Computed values

At the PET-MAD-S 1.6 (machine-learned potential) level, TiNbN₂ (P4/mmm) (-0.5% [110] uniaxial strain) shows an energy relative to the unstrained cell of 0.428 meV/atom and a uniaxial stress, positive in tension of -2.677 GPa.

At the rev-vdW-DF2 level, P-gold monobromide (+0.8% (001) biaxial strain) shows an energy relative to the unstrained cell of 0.400 meV/atom and a mean in-plane stress, positive in tension of 0.281 GPa.

According to PET-MAD-S 1.6 (machine-learned potential), Ga₂Al₂GeO₈ (C2/m) (+1% [010] uniaxial strain) has an energy relative to the unstrained cell of 0.848 meV/atom and a uniaxial stress, positive in tension of 2.860 GPa.

According to PET-OMAD-S+D3(BJ) (machine-learned potential), W4S3Se4Te (Cm) (+1.6% uniaxial strain along [010], other dimensions held) has an energy relative to the unstrained cell of 3.053 meV/atom and a uniaxial stress, positive in tension of 3.288 GPa.

According to GGA-PBEsol, Li₂BiNbO₆ (R3) (+0.5% [0001] uniaxial strain) has an energy relative to the unstrained cell of 0.101 meV/atom and a uniaxial stress, positive in tension of 0.890 GPa.

At the GGA-PBEsol level, GaAlO₃ (R3c) (-1.5% (10-10) biaxial strain) shows an energy relative to the unstrained cell of 5.909 meV/atom and a mean in-plane stress, positive in tension of -6.683 GPa.

According to PET-OMAD-S+D3(BJ) (machine-learned potential), ordered In₀.₈Ga₀.₂As₀.₆Sb₀.₄ (Cm) (-1.6% (010) biaxial strain) has an energy relative to the unstrained cell of 4.372 meV/atom and a mean in-plane stress, positive in tension of -1.542 GPa.

According to GGA-PBEsol, vacancy-ordered double perovskite cesium hexachlorotellurate (Fm-3m) (under biaxial strain of +2% in the (001) plane, other dimensions fixed) has an energy relative to the unstrained cell of 1.296 meV/atom and a mean in-plane stress, positive in tension of 0.431 GPa.

According to SevenNet-l3i5+D3(BJ) (machine-learned potential), a sheet of WMoS2Se2 (+0.75% biaxial strain in its plane) has an energy relative to the unstrained cell of 1.464 meV/atom and a mean in-plane stress, positive in tension of 1.034 N/m.

According to GGA-PBEsol, MgZnO2 (P4/mmm) (-0.75% biaxial strain in the (001) plane) has an energy relative to the unstrained cell of 1.125 meV/atom and a mean in-plane stress, positive in tension of -2.319 GPa.

According to EAM (force field), PtPd₂ (I4/mmm) (-1% [100] uniaxial strain) has an energy relative to the unstrained cell of 0.910 meV/atom and a uniaxial stress, positive in tension of -2.021 GPa.

According to PET-MAD-S 1.6 (machine-learned potential), PbSi₆C₇ (R3m) (under biaxial strain of -1.5% in the (0001) plane, other dimensions fixed) has an energy relative to the unstrained cell of 7.995 meV/atom and a mean in-plane stress, positive in tension of -7.740 GPa.

According to LDA, hafnium germanate (Cmmm) (-3% (001) biaxial strain) has an energy relative to the unstrained cell of 28.07 meV/atom and a mean in-plane stress, positive in tension of -14.09 GPa.

According to GGA-PBEsol, ordered CoGe₀.₅Si₀.₅ (P2₁) (applied [010]–[001] shear of +0.75%) has an energy relative to the unstrained cell of 0.218 meV/atom and a shear stress of 0.831 GPa.

At the GGA-PBE level, a sheet of BiOI (+3% uniaxial strain along a shortest lattice vector) shows an energy relative to the unstrained cell of 5.394 meV/atom and a uniaxial stress, positive in tension of 2.056 N/m.

According to PET-OMat-S+D3(BJ) (machine-learned potential), In₂SSe₂ (P-3m1) (-2% (0001) biaxial strain) has an energy relative to the unstrained cell of 7.540 meV/atom and a mean in-plane stress, positive in tension of -2.672 GPa.

According to r²SCAN, ordered In₀.₅Ga₀.₅As (P3m1) (-1.6% (0001) biaxial strain) has an energy relative to the unstrained cell of 5.898 meV/atom and a mean in-plane stress, positive in tension of -2.372 GPa.

According to PET-OMat-S (machine-learned potential), VFeCoGe (F-43m) (-2.25% [111] uniaxial strain) has an energy relative to the unstrained cell of 5.222 meV/atom and a uniaxial stress, positive in tension of -6.367 GPa.

According to rigid-ion Morse (force field), Mg₃Mn₄O₇ (Immm) (under biaxial strain of -3.6% in the (100) plane, other dimensions fixed) has an energy relative to the unstrained cell of 31.72 meV/atom and a mean in-plane stress, positive in tension of -14.95 GPa.

According to rigid-ion Morse (force field), MgZn₅O₆ (P3m1) (under biaxial strain of +1.6% in the (10-10) plane, other dimensions fixed) has an energy relative to the unstrained cell of 5.447 meV/atom and a mean in-plane stress, positive in tension of 4.511 GPa.

According to PET-MAD-S 1.6+D3(BJ) (machine-learned potential), bazirite (barium zirconium silicate) (-4.5% (0001) biaxial strain) has an energy relative to the unstrained cell of 31.13 meV/atom and a mean in-plane stress, positive in tension of -8.160 GPa.

According to GGA-PBE, ordered Pb₂ZnSe₀.₅Te₂.₅ (Pm) (-0.5% [100] uniaxial strain) has an energy relative to the unstrained cell of 0.072 meV/atom and a uniaxial stress, positive in tension of -0.090 GPa.

According to MACE-MPA-0 (machine-learned potential), LuScSi₂O₇ (C2) (applied [010]–[001] shear of +3.6%) has an energy relative to the unstrained cell of 3.887 meV/atom and a shear stress of 2.819 GPa.

According to GGA-PBEsol, tetragonal BaTiO3 (P4mm) (+1.5% biaxial strain in the (001) plane) has an energy relative to the unstrained cell of 5.041 meV/atom and a mean in-plane stress, positive in tension of 4.395 GPa.